Computed values

Calculations on cubic BN (F-43m) with Se on 3.12% of the N sites (2.7×10²¹ cm⁻³) (periodic array of neutral dopants, at the undoped r2SCAN lattice, no spin-orbit coupling) with r²SCAN (remark: the same calculation in HSE06 missed its lab check) yield a rigid-band electron optical effective mass of the undoped host at equal carrier density of 0.442 mₑ and a rigid-band unscreened plasma energy of the pristine host at equal electron density of 2.88 eV.
Calculations on C-doped cubic BN (F-43m) with 6.25% of the N sites substituted (5.3×10²¹ cm⁻³) (periodic array of neutral dopants, at the undoped r2SCAN lattice, no spin-orbit coupling) with HSE06 on r²SCAN geometries (remark: this method missed its lab check) yield an optical m* (undoped host, RBA, same hole density p) of 0.738 mₑ and an unscreened plasma energy of the undoped host in the rigid-band approximation at the same hole concentration of 3.15 eV.
Calculations on Si3Ge (space group P-4m2) in which Te replaces 1.04% of the Si atoms (3.8×10²⁰ cm⁻³) (ordered alloy, periodic array of neutral dopants, site beside 2 Si and 2 Ge, at the undoped r2SCAN lattice, site symmetry mm2, no spin-orbit coupling) with TASK on r²SCAN geometries (remark: the same calculation in HSE06 missed its lab check; another form is close in energy, and other methods may prefer it) yield a rigid-band electron optical effective mass of the undoped host at equal carrier density of 0.433 mₑ and a rigid-band unscreened plasma energy of the pristine host at equal electron density of 1.55 eV.
Calculations on P4̅m2 InAlP2 with Se at 1.4×10²¹ cm⁻³ on 6.25% of P sites (ordered alloy, periodic array of neutral dopants, at the undoped r2SCAN lattice, no spin-orbit coupling) with HSE06 on r²SCAN geometries (remark: this method missed its lab check; the sampled k-points may miss some valleys) yield an electron optical effective mass (undoped host, same electron concentration, jellium background) of 0.430 mₑ and an unscreened ω_p of the jellium-compensated pristine host at equal electron concentration of 2.09 eV.